formula, symmetry, case, theory, remark, result
SnGe5Si8, Cm, "neutral Ge vacancy (next to 1 Ge, 1 Si and 2 Sn), 42-atom cell", HSE06, "doubtful: the moment doesn't fit the electron count, so bands are partly filled on this k-mesh", calculated HOMO-LUMO gap 0.000 eV; total magnetization of the cell 0.750 μ_B; maximum local spin moment 0.250 μ_B
ZnHfN2, P3m1, "Ge substituting for N (6-fold site), 1 in 18", HSE06, doubtful, calculated HOMO-LUMO gap 0.904 eV
orthorhombic Al2Ga5As7, "Imm2, #44", "neutral Ga monovacancy (site 1 of 3), 28-atom cell", PBEsol, -, calculated HOMO-LUMO gap 0.000 eV
triclinic CoLiSO4F, "P-1, #2", "Fe dopant on a Co site (site 1 of 2), 1 in 4", HSE06, -, calculated HOMO-LUMO gap 3.365 eV; total magnetization of the cell 13 μ_B; maximum local spin moment 3.590 μ_B
monoclinic ordered GeSb2S1.5Te2.5, "Cm, #8", "neutral Te monovacancy (site 4 of 5), 42-atom cell", HSE06, -, calculated HOMO-LUMO gap 0.082 eV
wurtzite ZnO, P63mc, "Te substituting for Zn, 25% Te", HSE06, -, calculated HOMO-LUMO gap 0.000 eV
monoclinic SnFeLaSrO6, "Pc, #7", "Sb dopant on a Sn site, 1 in 4", HSE06, not the ground state, calculated HOMO-LUMO gap 1.431 eV; total magnetization of the cell 19 μ_B; maximum local spin moment 4.175 μ_B
orthorhombic SnZnAsSb, "I2_12_12_1, #24", -, r2SCAN+SOC, -, calculated HOMO-LUMO gap 0.019 eV